a-Al2O3 with a surface OH coverage of 7.2 per nm², reaction [C8H17S]* + MoO2Cl2 → Cl* + [C8H17S]MoO2Cl at a full inhibitor layer of 1-octanethiol (bound by OctSH + OH* → C8H17S* + H2O; 4.5 per nm²), 1.11 nm² cell by rev-vdW-DF2//r2SCAN+rVV10 (remark: not checked against measurements; one patch of a glass that a learned potential made; the slab has a lower form; the top may be a constrained point on the way into the layer) → saddle-point energy relative to the isolated reactants 0.00 eV
the aqueous equilibrium [TiF2(H2O)4]⁺ + F⁻ ⇌ [TiF3(H2O)3] + H2O by ωB97M-V/C-PCM//B3LYP-D4 with no outer waters (remark: the same calculation in ωB97M-V/SMD missed its lab check) → log K for binding at 25 °C 19.5
bare W(110), surface W atom (bonded to 10 W, and to In of the adsorbate; level with the adsorbate-free surface's top heavy atom; one of 4 alike) beside reacted InMe3 (split into CH3In (on W) and 2 × CH3 (on W)), coverage 0.88 per nm² by PBEsol ΔSCF on r2SCAN+rVV10 geometries (remark: its lab check passed, but had no case like this; other products may be lower) → W 4f7/2 core-level binding energy (CLBE, Fermi-level reference, aligned to one measured peak) 31.04 eV, XPS chemical shift of W 4f7/2 from the substrate component -0.35 eV
amorphous In-Ga-Zn oxide (In:Ga:Zn = 2:1:3), O atom (bonded to 1 In, 1 Ga and 2 Zn; 3.18 Å from the defect) at an O vacancy holding one H (charge -1; as H on metal; the missing O was bonded to 2 In and 1 Zn; nearest metals Zn at 1.8 Å, In at 2.1 Å, In at 2.3 Å, In at 3.3 Å and In at 3.4 Å) by HSE06 on r2SCAN geometries (remark: such values missed their lab check; a learned potential made the glass; metals trap two of the electrons, and in HSE06 such forms are almost never as stable as charge +1; includes a lasting rearrangement of the glass) → nuclear quadrupole coupling constant C_Q of ¹⁷O -1.60 MHz
Si (silicon), C interstitial complexed with a F interstitial, charge 0, spin 1/2, about Cs symmetry, nucleus: Si with 1 C at 1.87 Å and 3 Si at 2.32 to 2.47 Å, 1.87 Å from the atom with the most spin by DD-PBE0 on HSE06 geometries (remark: sensitive to the k-mesh; the isotropic part lacks core polarization) → isotropic part of the ²⁹Si hyperfine tensor 23.7 MHz, anisotropic part b of the silicon-29 hyperfine interaction (where A∥ = a + 2b) 0.60 MHz
complex of one oxygen vacancy and 2 hydrogen atoms near the a-Al2O3/a-In3GaZn2O8 interface, 5.2 Å into the amorphous Al2O3 from interface 1 by hybrid DFT (HSE06) (remark: one site in one model; this method missed its lab check) → isotropic hyperfine coupling constant A_iso of the 1H nucleus with the most spin density, charge state +1 1388.9 MHz
regular Zn-O bond near the a-Al2O3/a-InGa3Zn2O8 interface, 0.5 Å into the amorphous InGa3Zn2O8 from interface 2, total charge 0, reaction: Zn-O + H2 → Zn-H + H-O by RPBE (remark: one path at one site in one model; the H2 is bound to the site; not checked against measurements) → reverse activation energy 0.08 eV
amorphous SiO2 with 4.1 OH per nm², tetrakis(tert-butoxo)hafnium adsorbed on a full inhibitor layer of bis(dimethylamino)dimethylsilane (bound by SiMe2(NMe2)2 + H* → SiC4H12N* + C2H7N; 2.1 per nm²), 1.45 nm² cell by transition-state theory on r2SCAN+rVV10 (remark: not checked against measurements; crowded by its periodic images; one patch of a glass that a learned potential made; the slab has a lower form; with estimated vibrations) → Arrhenius E_des for intact molecular desorption at 250 °C 0.84 eV, log10(ν_des / s⁻¹) for desorption of the intact molecule at 250 °C 20.8, lg(k_des/s⁻¹), molecular desorption, T = 150 °C 10.8, lg(k_des/s⁻¹), molecular desorption, T = 250 °C 12.8
melt-quenched amorphous InGaZnO4 (quench rate 270 K/ps), H atom (neighbours Zn at 1.66 Å (which has 3 O), Zn at 1.66 Å (3 O); nearest O at 2.66 and 2.76 Å) at an O vacancy holding one H (charge -1; as H on metal; the missing O was bonded to 1 In and 3 Zn; nearest metals In at 1.6 Å, In at 1.8 Å, Zn at 2.0 Å, Zn at 3.6 Å and In at 3.9 Å) by HSE06 on r2SCAN geometries (remark: such values missed their lab check, which had only other elements; a learned potential made the glass; metals trap two of the electrons, and in HSE06 such forms are almost never as stable as charge +1; includes a lasting rearrangement of the glass) → ²H quadrupole coupling constant C_Q 0.068 MHz, quadrupole asymmetry parameter η 0.48
reaction Ir(MeCp)(chd)* → Ir(cyclo[C(CH2)CHCHCHCH])(chd)* + H* on Ir(111) precovered with 7.4 O per nm², 1.61 nm² cell, chd: 1,3-cyclohexadiene by harmonic transition-state theory on RPBE//rev-vdW-DF2 (remark: the barrier may be too high, as the path starts above the reactants' lowest state; any barrier to entering the layer is left out; may be too fast, as any rise to the separated fragments isn't counted) → log10 of the reactive sticking probability at 300 °C, assuming no blocking by the layer -20.2
gas-phase dissociation Mg(NHMe)2 → Mg(NHMe) + NHMe by PBE0-D3(BJ)//ωB97X-D3(BJ) (remark: not checked against measurements) → energy required to break the bond at T = 0 K 2.94 eV
Pt2Al3 (P-3m1, No. 164), 0.2 at.% excess Pt by r2SCAN + transition-state theory with r2SCAN vibrations (remark: this method missed its lab check on diffusion in compounds; a lower path may exist) → E_a(D_f.u., ∥ c, 300 °C) for net transport of whole formula units, non-tracer 2.08 eV, common logarithm of the c-axis net-transport diffusivity (not the tracer value) of whole formula units in cm²/s at 100 °C -35.0, common logarithm of the c-axis net-transport diffusivity (not the tracer value) of whole formula units in cm²/s at 300 °C -25.1, common logarithm of the c-axis net-transport diffusivity (not the tracer value) of whole formula units in cm²/s at 400 °C -22.4, pre-exponential factor of the net-transport (non-tracer) diffusion coefficient of whole formula units along the c axis 1e-07 cm²/s, diffusional activation volume, net transport of stoichiometric formula units rather than tracer, c direction 2.41 atomic volumes